When an individual Sb atom on the (110) surface of Al is calculated with GGA-PBEsol (remark: not checked against measurements), the Eb of the adatom relative to the free atom (negative = bound) is -4.060 eV.

When a single Ni adatom on Rh(111) under 1.5% of biaxial tension is calculated with RPBE (remark: the same calculation in r2SCAN+rVV10 missed its lab check on metal adatoms), the Eb of the adatom relative to the free atom (negative = bound) is -3.220 eV.

We ran RPBE on an individual Ge atom on the (0001) surface of Re (remark: not checked against measurements) and found that its Eb of the adatom relative to the free atom (negative = bound) is -4.083 eV.

When a single Co adatom on Ru(0001) with Ge in a quarter of its top layer is calculated with RPBE (remark: the same calculation in r2SCAN+rVV10 missed its lab check on metal adatoms; the added element's arrangement is assumed), the Eb of the adatom relative to the free atom (negative = bound) is -3.163 eV.

We ran rev-vdW-DF2 on a single Bi adatom on bare InP(110) (remark: the same calculation in r2SCAN+rVV10 missed its lab check on metal adatoms) and found that its Eb of the adatom relative to the free atom (negative = bound) is -2.112 eV.

When one Ag adatom on Si(111):F (one F on each surface Si) is calculated with HSE06+D3(BJ)//r2SCAN+rVV10 (remark: the same calculation in r2SCAN+rVV10 missed its lab check on metal adatoms; an idealized termination), the Eb of the adatom relative to the free atom (negative = bound) is -0.524 eV.

When a single Re adatom on graphene is calculated with rev-vdW-DF2 (remark: the same calculation in r2SCAN+rVV10 missed its lab check on metal adatoms; functionals disagree on its spin), the Eb of the adatom relative to the free atom (negative = bound) is -0.198 eV.

When In adatom (single, isolated) on monolayer h-BN is calculated with r2SCAN+rVV10 (remark: this method missed its lab check on metal adatoms), the Eb of the adatom relative to the free atom (negative = bound) is -0.320 eV.